## TaRh (space group P21/m)
HSE06 results
remark: doubtful: it includes the strain energy of another functional's geometry
energy relative to the P4/mmm phase: -21.02 meV per atom

## S3 Se2 Te1 Zn6 (space group P3m1)
MACE-MPA-0 (machine-learned potential) results
bulk modulus B: 57 GPa

## ScAu2Sn (space group P4/mmm)
HSE06 results
lowest optical phonon frequency at Γ (imaginary shown as negative): 35.85 cm^-1

## strontium titanium trioxide (space group P2<sub>1</sub>/m), under uniaxial strain of +1.5% in the [001] direction
HSE06+BSE results
binding energy E<sub>b</sub> of the lowest-energy direct exciton: 1.826 eV
optical gap (lowest bright exciton): 4.318 eV
refractive index n at 589 nm with electron-hole interaction: 1.946
observed: unstrained SrTiO3 (Pm-3m): refractive index = 2.409 (single crystal, at 589 nm, Verneuil boule)

## C1 Hf1 In1 V1 (space group P-3m1)
PET-OMAD-S (machine-learned potential) results
mean atomic volume: 15 Å³/atom

## NaH2I (space group P21/m)
SCAN+rVV10 results
calculated E<sub>g</sub> (direct): 5.219 eV

## Cu2GeS3 (space group Cmc21)
PET-MAD-S 1.6 (machine-learned potential) results
lowest optical phonon frequency at Γ (imaginary shown as negative): 63.92 cm^-1
average lattice thermal conductivity at 300 K: 6.266 W/(m·K)
κ<sub>l</sub>,avg (300 K, no isotope scattering): 6.316 W/(m·K)
observed: Cu2GeS3 (high-temperature, F-43m): thermal conductivity = 1.2 W/(m K) (300 K)

## F6 N1 S2 Sb1 (space group C2/m), under 1 GPa pressure
PET-OMat-S+D3(BJ) (machine-learned potential) results
mean atomic volume: 16 Å³/atom

## ordered Ga<sub>0.2</sub>Al<sub>0.8</sub>As (space group R3m)
PBEsol results
lowest optical phonon frequency at Γ (imaginary shown as negative): 46.64 cm^-1

## Al4 As3 B1 Sb2 (space group Cm), same cell size and shape as Ga<sub>4</sub>BAs<sub>3</sub>Sb<sub>2</sub>
r2SCAN results
calculated E<sub>g</sub> (direct): 0.978 eV

## LuIn2Ga2N5 (space group Imm2)
BEEF-vdW results
hole conductivity effective mass (directional harmonic mean): 0.612 mₑ

## dolomite CaMgC2O6 (space group R-3), +0.5% uniaxial strain along [0001]
DD-RSH-CAM results
calculated energy gap: 10.2 eV